First-principles data

We ran PBE on K4Pd3AuPb4 [C222] and found that its D(E) averaged from about 0.4 eV below to about 0.4 eV above E_F is 0.368 states/eV per atom.
We ran r2SCAN+SOC on rocksalt scandium arsenide (remark: without LO-TO splitting) and found that its ω_max(Γ) is 234 cm-1.
When ordered Ga0.5Al0.5N [R3m] is calculated with GLLB-SC, the computed smallest direct gap is 4.360 eV.
We ran PBEsol on ordered In0.75Ga0.25Se [I-42m] (on the lattice of In3GaTe4) and found that its computed E_gap is 0.2 eV.
We ran PBEsol on KNaI2 [R-3m] (+1.5% biaxial strain in the (0001) plane) and found that its elastic strain energy is 0.851 meV atom⁻¹ and its mean in-plane stress (negative in compression) is 0.288 GPa.
When AlGaNP [R3m] is calculated with PET-OMat-S (machine-learned potential), the ΔE_f is -0.4 eV atom⁻¹.
When GeSi2N4 [R3m] (at 16 GPa) is calculated with GFN1-xTB (tight binding), the m_e* is 0.65 m₀.
We ran SCAN on AlGa2N3 [P63mc] (remark: doubtful: it includes the strain energy of another functional's geometry) and found that its ΔE_f is -0.9 eV atom⁻¹.
We ran PBE+D3 on Cd3Cs2As2Se [P6/mmm] (remark: doubtful: it includes the strain energy of another functional's geometry) and found that its ΔE_f is 0.1 eV atom⁻¹.
We ran PBEsol on ZrTi7N8 [C2/m] (-1% biaxial strain in the (001) plane) and found that its computed E_gap is 0.0 eV.
When Si2CGe [R3m] (-1% biaxial strain in the (0001) plane) is calculated with LDA, the atomic volume is 14 Å³ per atom.
We ran LDA on MnZnSeTe [R-3m] (on the lattice of CdMnSeTe) and found that its D(E) averaged from about 0.2 eV below to about 0.2 eV above E_F is 0.482 states/eV per atom, its spin polarisation of the electronic states near the Fermi level is -1.71 % and its maximum site-projected spin moment is 3.877 Bohr magnetons.
When Al4PAs3 [I-42m] is calculated with PBE+D3(BJ), the min. optical phonon freq. at Γ (imag. as negative) is 101.5 cm-1.
When titanium dioxide [P6222] (-1% biaxial strain in the (10-10) plane) is calculated with GFN1-xTB (tight binding), the m_e* is 1.98 m₀. Experimentally, unstrained TiO2 (anatase, I41/amd) has an electron mass of 1 m_e (approximate).
We ran PET-MAD-S 1.6 (machine-learned potential) on ordered Ga0.75Al0.25As0.75Sb0.25 [Pmm2] and found that its Debye temperature from elastic constants is 315.7 K.
When TaHfSi2O8 [C2/m] (-2.25% biaxial strain in the (100) plane, other dimensions held) is calculated with r2SCAN+D3(BJ), the elastic strain energy is 16.29 meV atom⁻¹ and the mean in-plane stress (negative in compression) is -9.959 GPa.
We ran revPBE on Ru2WTiN2 [P4mm] and found that its D(E) averaged from about 0.2 eV below to about 0.2 eV above E_F is 0.701 states/eV per atom.
We ran vdW-DF-cx on Ba2OCl2 [Ibam] and found that its ΔE_f is -3.0 eV atom⁻¹.
When Ge2HfNbO6 [I4mm] (at 6 GPa) is calculated with PBEsol, the atomic volume is 13 Å³ per atom.
When NbWS4 [P-6m2] (on the lattice of WReS4) is calculated with PBEsol, the computed E_gap is 0.0 eV.
We ran LAK on Pd3FeMn2 [Pmmm] (remark: not the ground state) and found that its magnetic moment per atom is 2.0 μB/atom.
We ran LDA on V2CO [R-3m] (at 6 GPa) and found that its atomic volume is 9 Å³ per atom.
When Al3RhRu5Ti3 [P4mm] is calculated with PET-OMat-S (machine-learned potential), the atomic volume is 14 Å³ per atom.
When face-centered cubic copper (-0.8% biaxial strain in the (001) plane) is calculated with PBEsol, the D(E) averaged from about 0.2 eV below to about 0.2 eV above E_F is 0.294 states/eV per atom, the mean magnitude of the group velocity on the Fermi surface is 11.00 10⁵ m/s, the elastic strain energy is 0.821 meV atom⁻¹ and the mean in-plane stress (negative in compression) is -1.314 GPa.